Calculated properties

r2SCAN+rVV10 gives a neutral vacant bromine site in orthorhombic CaInClBr₂ (Cmcm) (30-atom cell) a mean outward shift of the defect site's first shell of neighbours of 0.054 Å and a largest shift of a host atom of 0.637 Å.
DFT (r2SCAN) predicts that a neutral Ir vacancy (next to 6 La and 1 Rh) in La6RuIr2Rh (R3) (30-atom cell) has a mean outward shift of the defect site's first shell of neighbours of 0.058 Å and a largest shift of a host atom of 0.127 Å.
DFT (r2SCAN) gives a neutral vacant boron site in hexagonal Sc₂HfB₆ (P6/mmm) (27-atom cell) a mean outward shift of the defect site's first shell of neighbours of 0.173 Å and a largest shift of a host atom of 0.199 Å.
DFT (r2SCAN) predicts that a neutral Mo vacancy (8-fold site) in TiMo (Pmmn) (32-atom cell) has a mean outward shift of the defect site's first shell of neighbours of -0.065 Å and a largest shift of a host atom of 0.165 Å.
DFT (PBEsol) predicts that a neutral vacant oxygen site in tetragonal GdSnO (P4/nmm) (24-atom cell) has a mean outward shift of the defect site's first shell of neighbours of 0.110 Å and a largest shift of a host atom of 0.113 Å.
DFT (r2SCAN) gives a neutral iridium antisite on the vanadium site (site 1 of 3) in tetragonal V₇Ir (I4/mmm) (32-atom cell) a mean outward shift of the defect site's first shell of neighbours of 0.033 Å and a largest shift of a host atom of 0.040 Å.
DFT (r2SCAN) gives a neutral vacant indium site (site 1 of 3) in rhombohedral Y₂Sc₂In₃N₇ (R3m) (42-atom cell) a mean outward shift of the defect site's first shell of neighbours of 0.124 Å and a largest shift of a host atom of 0.134 Å.
DFT (r2SCAN) predicts that a neutral vacant nickel site (site 3 of 4) in tetragonal Hf₂Ni₉Sn (P4/mmm) (48-atom cell) has a mean outward shift of the defect site's first shell of neighbours of -0.004 Å and a largest shift of a host atom of 0.077 Å.
DFT (r2SCAN) gives a neutral vacant osmium site in cubic MgNbOsGa (F4̄3m) (32-atom cell) a mean outward shift of the defect site's first shell of neighbours of -0.099 Å and a largest shift of a host atom of 0.102 Å.
r2SCAN+D3(BJ) predicts that a neutral vacant platinum site (site 1 of 3) in trigonal TaPt₃S₄Se₄ (P3m1) (36-atom cell) has a mean outward shift of the defect site's first shell of neighbours of 0.106 Å and a largest shift of a host atom of 0.328 Å.
DFT (r2SCAN) gives a neutral Ga-on-Zr antisite in Zr3RhGa5 (P31m) (27-atom cell) a mean outward shift of the defect site's first shell of neighbours of -0.015 Å and a largest shift of a host atom of 0.179 Å.
DFT (r2SCAN) gives a neutral vacant indium site (site 2 of 2) in tetragonal Ti₁₂PtIn₃ (P4/mmm) (32-atom cell) a mean outward shift of the defect site's first shell of neighbours of -0.044 Å and a largest shift of a host atom of 0.103 Å.
r2SCAN+D3(BJ) gives a neutral vacant niobium site (site 3 of 4) in rhombohedral Nb₄MoS₁₀ (R3m) (45-atom cell) a mean outward shift of the defect site's first shell of neighbours of -0.105 Å and a largest shift of a host atom of 1.164 Å.
DFT (r2SCAN) predicts that a neutral vacant tantalum site in tetragonal Ta₄Al₅ (I4/mmm) (27-atom cell) has a mean outward shift of the defect site's first shell of neighbours of -0.039 Å and a largest shift of a host atom of 0.107 Å.
r2SCAN+D3(BJ) gives a neutral vacant selenium site (site 1 of 4) in monoclinic In₅Ga₃Te₄Se₄ (Cm) (48-atom cell) a mean outward shift of the defect site's first shell of neighbours of -0.110 Å and a largest shift of a host atom of 0.747 Å.
DFT (r2SCAN) predicts that a neutral vacant rhodium site in tetragonal Ir₃Rh₂ (I4/mmm) (25-atom cell) has a mean outward shift of the defect site's first shell of neighbours of -0.022 Å and a largest shift of a host atom of 0.035 Å.
DFT (r2SCAN) predicts that a neutral vacant magnesium site in rhombohedral Ba₂Mg₃Al (R3̄m) (24-atom cell) has a mean outward shift of the defect site's first shell of neighbours of 0.145 Å and a largest shift of a host atom of 0.268 Å.
DFT (r2SCAN) gives a neutral vacant indium site (site 2 of 3) in tetragonal In₆AlSb₇ (I4̄m2) (28-atom cell) a mean outward shift of the defect site's first shell of neighbours of -0.285 Å and a largest shift of a host atom of 0.308 Å.
DFT (r2SCAN) gives a neutral vacant niobium site (site 1 of 3) in trigonal Hf₂TaNb₃N₆ (P3m1) (48-atom cell) a mean outward shift of the defect site's first shell of neighbours of 0.061 Å and a largest shift of a host atom of 0.101 Å.
r2SCAN+D3(BJ) gives a neutral vacant hafnium site (next to 6 S) in trigonal Hf₃Zr₂S₆Se₄ (P3m1) (45-atom cell) a mean outward shift of the defect site's first shell of neighbours of -0.209 Å and a largest shift of a host atom of 0.897 Å.
DFT (r2SCAN) gives a neutral Ge vacancy (next to 2 Si and 2 Sn) in Sn5Ge4Si3 (Pm) (24-atom cell) a mean outward shift of the defect site's first shell of neighbours of -0.479 Å and a largest shift of a host atom of 2.084 Å.
DFT (PBEsol) predicts that a neutral vacant phosphorus site in triclinic Ba₂AlSiP (P1̄) (30-atom cell) has a mean outward shift of the defect site's first shell of neighbours of -0.224 Å and a largest shift of a host atom of 0.234 Å.
hybrid DFT (HSE06) gives a neutral Na vacancy in NaNbS6 (Cc) (32-atom cell) a mean outward shift of the defect site's first shell of neighbours of -0.009 Å and a largest shift of a host atom of 0.239 Å.
DFT (PBEsol) predicts that a neutral Mo vacancy (site 2 of 3) in TaW2Mo3C3 (Cm) (27-atom cell) has a mean outward shift of the defect site's first shell of neighbours of -0.039 Å and a largest shift of a host atom of 0.061 Å.